{"formula": "P vacancy with added F near the interface of pseudomorphic In0.5Ga0.5As on InP(001)", "case": "within InP, 2.3 Å from interface no. 1", "xc": "HSE06 hybrid DFT", "remark": "one site in one model; this method missed its lab check", "isotropic In-115 hyperfine coupling of the atom with the most spin (charge state +1) [MHz]": 2726.8}
{"formula": "P vacancy near the interface between Al2O3 and In-terminated InP(001)", "case": "7.9 Å into the InP from interface 2, the lower cation-terminated (001) face of InP against Al2O3, at a site bonded to 4 In", "xc": "HSE06 hybrid DFT", "remark": "one site in one model; this method missed its lab check", "isotropic In-115 hyperfine coupling of the atom with the most spin (charge state 0) [MHz]": 3203.3}
{"formula": "arsenic vacancy near the Al2O3/In0.5Ga0.5As(110) interface", "case": "9.1 Å into the In0.5Ga0.5As from interface 2, the lower (110) face of In0.5Ga0.5As against Al2O3, site bonded to 2 Ga + 2 In", "xc": "HSE06 hybrid DFT", "remark": "one site in one model; this method missed its lab check", "isotropic In-115 hyperfine coupling of the atom with the most spin (charge state -2) [MHz]": 2019.2}